| Compound | Symmetry | Functional | Average of the 6 shortest interatomic distances from the Ru site [Å] |
|---|---|---|---|
| Ca2RuBiO6 | C2/m, #12 | r²SCAN | 1.966 |